| compound | symmetry | case | theory | remark | ¹⁷O Fermi contact term [MHz] | A_dip(¹⁷O) (A∥ = A_iso + 2A_dip) [MHz] | oxygen-17 quadrupole coupling constant (QCC) [MHz] | asymmetry of the EFG tensor | Voronoi spin population of the atom [electrons] | s-orbital spin population in the atom's PAW sphere [electrons] |
|---|---|---|---|---|---|---|---|---|---|---|
| HfO2 | Pca2_1 | complex formed by a substitutional F impurity at the O site and a substitutional C impurity at the O site, charge 0, spin 1/2, on the O site with 3 Hf at a mean 2.10 Å and the O site with 4 Hf at a mean 2.18 Å, about C1 symmetry, nucleus: O with 3 Hf at 2.01 to 2.17 Å, 2.82 Å from the atom with the most spin | hybrid DFT (HSE06) | this charge is never the stable one; the electron may be partly the host's own | -7.86 | -3.03 | 1.83 | 0.40 | 0.018 | 0.001 |